First-principles data

We ran PBE0-D3(BJ) on gaseous [Ir(CO)4]2 and found that its molecular dipole is 0.00 D, its highest occupied molecular orbital eigenvalue, ε_HOMO is -6.61 eV, its calculated E_gap (HOMO-LUMO) is 4.43 eV, its ZPE is 178.2 kJ mol⁻¹, its standard molar entropy S°_m(298 K) is 625 J/(mol K) and its calculated harmonic wavenumber of the strongest IR absorption band is 2131 1/cm.

When a Si dangling bond with two C back-bonds and one N back-bond near the nitridated SiO2/4H-SiC(11-20) interface (0.6 Å into the 4H-SiC from interface 1, total charge 0, reaction: Si-H + H2O → Si-OH + H2) is calculated with RPBE (remark: one path at one site in one model; not checked against measurements), the relative energy of the initial configuration (zero: neutral passivated defect alone + gaseous H₂O) is 1.16 eV, the relative energy of the transition structure (zero: neutral passivated defect alone + gaseous H₂O) is 2.08 eV and the EFS relative to isolated neutral passivated site + H₂O(g) is 0.70 eV.

We ran DFT (r2SCAN) on wurtzite ZnO, 180° domain wall, (10-10) wall plane (zigzag IDB* between domains of opposite polarity) (remark: not checked against measurements) and found that its domain wall formation energy per unit area is 167.3 mJ/m² and its ΔP across the domain wall is 169.3 μC/cm2.

We ran BEEF-vdW on rescaled rev-vdW-DF2 geometries on Ag in place of one Si atom in the top plane of the Si-terminated CoSi2(111) surface (remark: the same calculation in rev-vdW-DF2 missed its lab check on pure metals; the thin clean slab is slightly more stable with its upper planes slid) and found that its substitution energy of Ag for Si relative to bulk Ag and bulk Si is 1.13 eV and its segregation energy relative to the equivalent site 6.1 Å below the surface (negative if this site is favored) is -1.19 eV.

We ran hybrid DFT (HSE06) on chromium-doped wurtzite AlN (4.17% of cation sites) (fully relaxed, single Al₄₆Cr₂N₄₈ SQS) and found that its vL along c at constant D is 10.77 km s⁻¹.

We ran rev-vdW-DF2//r2SCAN+rVV10 on the reaction Cl(g) → Cl(surface) on InP(110) surface carrying 10.9 adsorbed chlorine atoms per nm², with no adsorbates beforehand (lateral cell area of 1.47 nm²) (remark: r2SCAN+rVV10 missed its lab check on metals; a rebuilt layer, which a real surface needn't reach) and found that its mean differential reaction energy over the range from zero to this coverage is -3.00 eV.

We ran LAK on r2SCAN geometries on an O atom (bonded to 1 In and 3 Zn; 3.72 Å from the defect) at an O vacancy (charge 0; the missing O was bonded to 3 In and 1 Zn; nearest metals In at 1.2 Å, Zn at 2.1 Å, In at 2.3 Å, In at 3.1 Å and In at 3.2 Å) in amorphous In-Zn oxide (In:Zn = 1:2) (remark: such values missed their lab check; a learned potential made the glass; the structure isn't a minimum in HSE06; the sign means little, as η is near 1) and found that its NQCC C_Q for ¹⁷O is 1.91 MHz.

When the reaction cyclo[CCHCHCHCHCH]* → CHCHCHCHCCH* on Mo(111) is calculated with RPBE//rev-vdW-DF2, the barrier height from the adsorbed reactant to the transition state is 0.60 eV.

We ran r2SCAN-D4/SMD//B3LYP-D4 with no outer waters on the aqueous conversion of [Sn(NO3)(H2O)3]⁺ (roughly square pyramidal, singlet, ligand bound by 2 O) to [Sn(NO3)(H2O)2]⁺ (pyramidal, with the ion at the apex, singlet, ligand bound by 2 O) (balanced by liquid water; ligand, in any protonation state: nitrate) (remark: not checked against measurements) and found that its standard Gibbs energy change at 25 °C is 7.2 kJ mol⁻¹.

We ran CCSD(T)//ωB97X-D3(BJ) on the gas-phase electron-impact dissociative ionization e + Ge₂H₆ → GeH₃⁺ + GeH₃ + 2e (remark: not checked against measurements) and found that its minimum energy thermochemically required for the reaction at 0 K is 10.95 eV.

When the reaction [C4H12NSi]* + Zr(NMe2)4 → NMe2* + [C4H12NSi]Zr(NMe2)3* (Zr(NMe2)4 = tetrakis(dimethylamido)zirconium) at a full inhibitor layer of bis(dimethylamino)dimethylsilane (bound by SiMe2(NMe2)2 → SiC4H12N* + C2H6N*; 1.1 per nm²) on bare TiN(100) (1.78 nm² cell, gas at 10 Pa) is calculated with transition-state theory on rev-vdW-DF2//r2SCAN+rVV10 (remark: not checked against measurements; a higher saddle may lie on the way; from a constrained structure, not a true saddle; other bonds change too; with estimated vibrations), the log kb (base 10, backward reaction, s⁻¹) at 250 °C is -0.3.

When the decomposition of adsorbed C₆H₆ to an adsorbed CCHCHCHCHCH ring and an adsorbed hydrogen atom on Ni(111) is calculated with RPBE//rev-vdW-DF2 (remark: not checked against measurements), the energy change of the surface reaction, each species adsorbed on its own is 0.82 eV.

We ran rev-vdW-DF2 on the conversion of cyclo[C(CH₃)(SiI)CHCHCHCH]* to cyclo[C(CH₃)(Si)CHCHCHCH]* + I* over PtSi(011) (Si-terminated, axes chosen so that b < a < c) (remark: not checked against measurements) and found that its energy change of the surface reaction, each species adsorbed on its own is -0.35 eV.

We ran RPBE//rev-vdW-DF2 on the reaction Ti(N(CH3)2)* + H* → Ti* + HN(CH3)2* on Si-terminated C49-TiSi2(021) (axes a < c < b) and found that its Ea relative to separately adsorbed reactants is 2.28 eV.

We ran r2SCAN+rVV10 on the reaction MoOCl4 → MoOCl3* + Cl* at a full inhibitor layer of ethanol (bound by EtOH → C2H5O* + ½ H2; 6.7 per nm²) on bare tungsten(110) (lateral cell area: 1.48 nm²) (remark: not checked against measurements; the top may be a constrained point on the way into the layer) and found that its ΔETS (vs. separated reactants) is -0.68 eV.

We ran DFT (r2SCAN) on an O atom (bonded to 1 In, 1 Ga and 1 Zn; 3.04 Å from the defect) at an O vacancy (charge 0; the missing O was bonded to 1 In, 1 Ga and 1 Zn; nearest metals Ga at 1.7 Å, Zn at 1.8 Å, In at 2.4 Å, Zn at 3.2 Å and In at 3.4 Å) in amorphous InGaZnO4 (remark: not checked against measurements; a learned potential made the glass; with the core hole its sign may differ) and found that its O 1s binding energy shift without final-state effects, relative to the O average in the defect-free film is -0.23 eV and its O 1s binding energy shift without final-state effects, relative to the same atom in the absence of the defect is -0.12 eV.

We ran r2SCAN+rVV10 on Mo(NMe2)4 adsorbed on Si(100)-(2×1), with one OH and one H on each dimer, and every OH on the same side of the row (coverage 0.85 × 10¹⁴ cm⁻², molecular state) (remark: the gap nearly closes, so it's sensitive to the cell and method) and found that its d_min(H···N) for O-H···N hydrogen bonds donated by the surface is 1.63 Å, its largest change in d(Mo–N) from the free to the adsorbed molecule is 0.054 Å and its largest change in d(C–N) from the free to the adsorbed molecule is 0.013 Å.

When the O₃ adsorption complex on OH-covered amorphous SiO₂, with 4.1 OH groups/nm² (coverage 0.69 × 10¹⁴ cm⁻², molecular state) is calculated with r2SCAN+rVV10 (remark: one small patch, and a learned potential made the glass; the surface is metastable, as it has a lower form), the E_def(surface) is 0.03 eV, the distortion energy of the adsorbate, E_dist,ads is 0.00 eV, the interaction energy of the deformed adsorbate and surface is -0.42 eV, the Ec^nl contribution to E_ads is -0.16 eV, the ΔZPE of adsorption is 0.03 eV and the highest harmonic ν̃ of the adsorbate is 1236 1/cm.

When D019 MoRh₃ [P6₃/mmc] ((11-20) surface orientation, [0001] transport direction, no grain boundaries, purely diffuse surface scattering) is calculated with r2SCAN + a Boltzmann size-effect model (remark: not checked against measurements; its bulk resistivity comes from a calculation that missed its lab check), the electrical resistivity as a 5 nm thin film at 295 K is 25.3 μΩ·cm, the electrical resistivity as a 10 nm thin film at 295 K is 22.5 μΩ·cm and the electrical resistivity as a 20 nm thin film at 295 K is 20.9 μΩ·cm.

We ran LAK on r2SCAN geometries on an O atom (bonded to 2 In and 1 Zn at 1.87 to 2.13 Å) in amorphous In-Zn oxide (In:Zn = 1:1) (defect-free, quenched sample 4) (remark: such values missed their lab check; a learned potential made the glass) and found that its NQCC C_Q for ¹⁷O is 2.88 MHz.

We ran DD-RSH-CAM on substitutional zirconium on the molybdenum site (Zr_Mo) in 3R-molybdenum(IV) sulfide (remark: a further charge may be stable) and found that its max. stable charge state q is 0.00 e and its lowest stable defect charge state is -2 e.

When interstitial O in a stack of amorphous HfO2 between W(110) electrodes with 6.2 more O per nm² (3.4 Å inside the electrode from interface 1, 8.8×10¹³ per cm²) is calculated with hybrid DFT (HSE06) (remark: one site in one model), the QTAIM atomic charge of O is -1.37 e.

When the reaction MoCl* + H* → Mo* + HCl* on Si-terminated hexagonal MoSi2(10-11) is calculated with r2SCAN+rVV10//rev-vdW-DF2 (remark: this method puts whole depositions too far uphill), the energy change of the surface reaction, each species adsorbed on its own is 2.70 eV.

We ran DFT (r2SCAN) on slip by 1/2[1-10] on the (111) plane in germanium (Ge) [Fd-3m] (on the shuffle plane, slip plane stretched equibiaxially by 2%) (remark: not checked against measurements) and found that its unstable SFE with both in-plane and out-of-plane relaxation is 1470 mJ/m² and its normalized displacement at the GSFE curve maximum, with sideways relaxation also allowed is 0.5.

When thermal ALD of Rh on Rh(111) from [RhCl(CO)2]2, then (CH3)2NNH2 (doses: 10 Pa for 2 s then 100 Pa for 10 s, with 5 s purges) is calculated with a mean-field microkinetic model on r2SCAN+rVV10//rev-vdW-DF2 (worse than guessing on published processes) (remark: this model missed its lab check; the model has no sink for the precursor's carbon, so any that stays limits growth; the slab's lower magnetic state isn't used; self-limited growth, with solid C favoured; the cycles swing, perhaps falsely, and their mean is taken), the net number of Rh atoms deposited per unit area per cycle at 300 °C is 2.6 atoms/nm².

When rock salt GaN with Yb on 4.17% of the cation sites (stress-free, one quasi-random Ga46Yb2N48 cell) is calculated with DFT-PBEsol (remark: the same calculation in r2SCAN+rVV10 missed its lab check), the total energy difference with respect to the wurtzite phase is 784.8 meV per formula unit.

We ran HISS on substitutional copper on the silicon site (Cu_Si) in 4H-silicon carbide (Si_h site, net magnetic moment 3 μB when the charge is 0 and 2 μB when it is -1) (remark: this method missed its lab check) and found that its trap level Et − Ev (-1/0) is 1.52 eV and its trap depth Ec − Et (-1/0) is 2.16 eV.

We ran optB88-vdW//rev-vdW-DF2 on SiH3CH3 adsorbed on Si-terminated NbSi2(10-12) (remark: the same calculation in rev-vdW-DF2 missed its lab check) and found that its E_ads (negative if bound) is -0.70 eV and its energy of formation from CH₄(g), SiH₄(g) and H₂(g) is -0.46 eV.

When a Ga atom (with a share of the trapped electrons; neighbours O at 1.85, 1.86 and 1.90 Å; nearest metal Ga at 2.34 Å; 5.69 Å from the defect) at interstitial H (charge -1; as a hydroxyl; nearest metals Ga at 2.5 Å, In at 2.7 Å, In at 3.0 Å, In at 3.0 Å and In at 3.3 Å) in amorphous 3:1:1 indium-gallium-zinc oxide is calculated with HSE06 ΔSCF on r2SCAN geometries (remark: not checked against measurements; a learned potential made the glass; it may ionize in a larger cell; metals trap two of the electrons, and in HSE06 such forms are almost never as stable as charge +1; includes a lasting rearrangement of the glass; without the cell's charged background, about 0.2 eV higher per unit of positive charge), the Ga 2p BE shift vs. mean Ga BE of the defect-free film is -0.80 eV.

We ran r2SCAN-D4//ωB97X-D3(BJ) on the gas-phase dissociative ionization e⁻ + Mn(MeCp)(CO) → Mn(CO)⁺ + MeCp + 2 e⁻ (remark: not checked against measurements) and found that its minimum energy thermochemically required for the reaction at 0 K is 10.24 eV.

We ran DFT (r2SCAN) on an In atom (with a share of the trapped electrons; neighbours O at 2.16, 2.19 and 2.25 Å; nearest metal In at 3.01 Å; 1.9 Å from the defect) at an O vacancy (charge 0; the missing O was bonded to 3 In; nearest metals In at 1.9 Å, In at 2.5 Å, In at 2.5 Å, In at 3.1 Å and In at 3.3 Å) in amorphous indium zinc oxide with an atomic In:Zn ratio of 5:1 (remark: such values missed their lab check, which had only other elements; a learned potential made the glass; it may ionize in a larger cell) and found that its QCC C_Q for In-115 is -213 MHz and its quadrupolar asymmetry parameter ηQ is 0.55.

When a Ga atom (bonded to 4 O; 2.83 Å from the defect) at an O vacancy (charge +2; the missing O was bonded to 3 Ga; nearest metals Ga at 2.4 Å, Ga at 2.5 Å, Ga at 2.6 Å, Ga at 2.8 Å and Zn at 3.0 Å) in amorphous gallium zinc oxide with an atomic Ga:Zn ratio of 2:1 is calculated with LAK on r2SCAN geometries (remark: such values missed their lab check; a learned potential made the glass; includes a lasting rearrangement of the glass), the ⁷¹Ga C_Q is 20.6 MHz.